When the reaction HfCl4 → HfCl3* + Cl* on O-precovered Ru(0001) (θ = 0.25 ML, hcp hollows, 2×2 structure) (1.01 nm² cell) is calculated with optB88-vdW//r2SCAN+rVV10 (remark: not checked against measurements), the energy of the adsorbed products relative to the separated reactants, with surface annealing is -2.25 eV. We ran ωB97M-V//ωB97X-D3(BJ) on the electron-impact fragmentation of SiFBr3 gas into the cation SiFBr2⁺ and the atomic anion Br⁻ (remark: not checked against measurements) and found that its 0 K thermochemical threshold energy is 8.52 eV. When an O atom (bonded to 2 In, 1 Ga and 1 Zn at 1.86 to 2.30 Å) in non-crystalline InGaZnO4 formed by cooling at 3 kelvin per picosecond (defect-free, quenched sample 7) is calculated with LAK on r2SCAN geometries (remark: such values missed their lab check; a learned potential made the glass), the oxygen-17 quadrupolar coupling C_Q is -2.03 MHz. When an I atom (bonded to Hf; one of 4 alike) of intact adsorbed HfI4 on amorphous Si3N4 with NH2 and NH surface densities of 4.3 and 4.3 nm⁻², respectively (coverage 0.86 per nm²) is calculated with PBEsol ΔSCF on r2SCAN+rVV10 geometries (remark: not checked against measurements; one small patch, and a learned potential made the glass; the surface is metastable, as it has a lower form; at best metastable, as a reacted form is lower), the I 3d5/2 binding energy minus that of I bonded to Hf in gaseous HfI4 is -3.25 eV.